Computed values

non-crystalline SiO2 carrying 4.1 Si-CH3 terminations per nm² of surface, Cl atom (in Cl3Zr; bonded to Zr; one of 3 alike) of reacted ZrCl4 (split into Cl3Zr (on O) and Cl (on Si)), adsorbate coverage of 0.69 per nm²
functional: r2SCAN ΔSCF on r2SCAN+rVV10 geometries
remark: not checked against measurements; one small patch, and a learned potential made the glass; other products may be lower
core-level Cl 2p3/2 binding-energy shift (relative to Cl bonded to Zr in gaseous ZrCl4): -1.47 eV
initial-state part of the Cl 2p3/2 shift (relative to Cl bonded to Zr in gaseous ZrCl4): -0.83 eV
final-state (screening) part of the Cl 2p3/2 shift (relative to Cl bonded to Zr in gaseous ZrCl4): -0.64 eV

Ru(0001)-(2×2) with 0.25 ML of O in hcp sites, Cl atom (bonded to 3 Ru of the surface; one of 2 alike) of reacted SiCl4 (split into Cl2Si (on O and Ru) and 2 × Cl (on Ru)), adsorbate coverage of 0.99 per nm²
functional: PBEsol ΔSCF on r2SCAN+rVV10 geometries
remark: not checked against measurements; other products may be lower
core-level Cl 2p3/2 binding-energy shift (relative to Cl bonded to Si in gaseous SiCl4, after adding the adsorbate-free surface's work function): -2.80 eV

amorphous HfO2 surface with OH at an areal density of 6.7 nm⁻², Cl atom (bonded to Hf of the surface; accepting an H bond from O) of reacted SOCl2 (split into ClO2S (with O from the slab, on Hf) and Cl (on Hf)), adsorbate coverage of 0.84 per nm²
functional: r2SCAN ΔSCF on r2SCAN+rVV10 geometries
remark: not checked against measurements; one small patch, and a learned potential made the glass; other products may be lower
core-level Cl 2p3/2 binding-energy shift (relative to Cl bonded to S in gaseous SOCl2): -4.47 eV
initial-state part of the Cl 2p3/2 shift (relative to Cl bonded to S in gaseous SOCl2): -3.20 eV
final-state (screening) part of the Cl 2p3/2 shift (relative to Cl bonded to S in gaseous SOCl2): -1.27 eV

amorphous InGaZnO4 surface with OH at an areal density of 6.9 nm⁻², Cl atom (bonded to Si; Cl-Si 2.14 Å; one of 2 alike) of intact adsorbed SiHCl3, adsorbate coverage of 0.86 per nm²
functional: PBEsol ΔSCF on r2SCAN+rVV10 geometries
remark: not checked against measurements; one small patch, and a learned potential made the glass; the surface is metastable, as it has a lower form; at best metastable, as a reacted form is lower; a bond of the surface opens
core-level Cl 2p3/2 binding-energy shift (relative to Cl bonded to Si in gaseous SiHCl3): -2.71 eV

a-Al2O3 (7.2 F/nm²), Cl atom (bonded to Al, and to Al of the surface) of intact adsorbed AlCl3, adsorbate coverage of 0.90 per nm²
functional: PBEsol ΔSCF on r2SCAN+rVV10 geometries
remark: not checked against measurements; one small patch, and a learned potential made the glass; the surface is metastable, as it has a lower form; a bond of the surface opens
core-level Cl 2p3/2 binding-energy shift (relative to Cl bonded to Al in gaseous AlCl3): -0.35 eV

clean (100) surface of silicon with p(2×2) ordering of buckled dimers, Cl atom (in Cl2MoO; bonded to Mo; Cl-Mo 2.32 Å) of reacted MoOCl4 (split into Cl2MoO (on Si) and 2 × Cl (on Si)), adsorbate coverage of 0.85 per nm²
functional: PBEsol ΔSCF on r2SCAN+rVV10 geometries
remark: not checked against measurements; other products may be lower; less sure, as electrons probably drifted into a level that the hole pulls down
core-level Cl 2p3/2 binding-energy shift (relative to Cl bonded to Mo in gaseous MoOCl4): -1.55 eV

TiN(100) (clean surface), Cl atom (bonded to Mo, and to Ti of the surface; one of 2 alike) of intact adsorbed MoO2Cl2, adsorbate coverage of 0.86 per nm²
functional: PBEsol ΔSCF on r2SCAN+rVV10 geometries
remark: not checked against measurements
core-level Cl 2p3/2 binding-energy shift (relative to Cl bonded to Mo in gaseous MoO2Cl2, after adding the adsorbate-free surface's work function): -4.72 eV

AlN(10-10) (clean surface), Cl atom (bonded to Al of the surface) of reacted HCl (split into Cl (on Al) and H (on N)), adsorbate coverage of 1.08 per nm²
functional: HSE06 ΔSCF on r2SCAN+rVV10 geometries
remark: not checked against measurements; other products may be lower
core-level Cl 2p3/2 binding-energy shift (relative to Cl bonded to H in gaseous HCl): -4.07 eV

β-Si3N4(0001) with 6.0 NH2 and 6.0 NH per nm², Cl atom (in AlCl2; bonded to Al; accepting an H bond from N; one of 2 alike) of the adsorbed product of the step N-H* + AlCl3 → N-AlCl2* + HCl, coverage 0.67 per nm²
functional: PBEsol ΔSCF on r2SCAN+rVV10 geometries
remark: not checked against measurements; the product may have lower forms
core-level Cl 2p3/2 binding-energy shift (relative to Cl bonded to Al in gaseous AlCl3): -3.72 eV

bare RuAl(110), Cl atom (bonded to Ta) of intact adsorbed TaCl5, coverage 1.00 per nm²
functional: RPBE ΔSCF on r2SCAN+rVV10 geometries
remark: not checked against measurements; at best metastable, as a reacted form is lower; a charge-transfer final state, so the main line may lie higher
core-level Cl 2p3/2 binding-energy shift (relative to Cl bonded to Ta in gaseous TaCl5, 2.27 Å from its heavy neighbour, after adding the adsorbate-free surface's work function): -3.84 eV

MgO(100) (clean surface), Cl atom (bonded to Al) of intact adsorbed AlCl3, adsorbate coverage of 0.71 per nm²
functional: r2SCAN ΔSCF on r2SCAN+rVV10 geometries
remark: not checked against measurements
core-level Cl 2p3/2 binding-energy shift (relative to Cl bonded to Al in gaseous AlCl3): -2.65 eV
initial-state part of the Cl 2p3/2 shift (relative to Cl bonded to Al in gaseous AlCl3): -1.63 eV
final-state (screening) part of the Cl 2p3/2 shift (relative to Cl bonded to Al in gaseous AlCl3): -1.02 eV

Ir(111) slab with a p(2×2) array of O adatoms in threefold fcc positions (¼ monolayer), Cl atom (bonded to B, and to Ir of the surface; one of 2 alike) of intact adsorbed BCl3, adsorbate coverage of 0.98 per nm²
functional: r2SCAN ΔSCF on r2SCAN+rVV10 geometries
remark: not checked against measurements; partly dissociated, with a bond stretched by over 18%; a bond of the surface opens
core-level Cl 2p3/2 binding-energy shift (relative to Cl bonded to B in gaseous BCl3, after adding the adsorbate-free surface's work function): -3.09 eV
initial-state part of the Cl 2p3/2 shift (relative to Cl bonded to B in gaseous BCl3, after adding the adsorbate-free surface's work function): 0.22 eV
final-state (screening) part of the Cl 2p3/2 shift (relative to Cl bonded to B in gaseous BCl3, after adding the adsorbate-free surface's work function): -3.31 eV